Computed values

A neutral Fe vacancy (next to 6 Fe, 3 Nb and 3 Y) in YNb3Fe8 (P3m1) (36-atom cell) was studied in r2SCAN, where its mean outward shift of the defect site's first shell of neighbours equals 0.023 Å and its largest shift of a host atom equals 0.264 Å.